Compound	Functional	Shortest Se-C bond length (center to ligand) [Å]	d_max(Se-C), center to ligand [Å]	Partial charge on the central Se from IAO population analysis [e]	Central-atom Se charge from Bader charge analysis [e]
gaseous SeMe(CF3)	PBE0-D3(BJ)	1.941	1.949	0.16	0.28